| Formula | System | Functional | Force on antimony directed back towards the surface at 159.54 fs [eV/Å] | Force on antimony directed back towards the surface at 207.54 fs [eV/Å] |
|---|---|---|---|---|
| GaSb(110) surface without adsorbates | recoil ejection of Sb from the surface, PKA: outermost Sb with 3 Sb–Ga bonds to the surface, E$_{PKA}$ = 7.927 eV, direction: outward normal, cell: 1.58 nm², temperature: 0 K, one trajectory | r2SCAN molecular dynamics | 0.82 | 0.28 |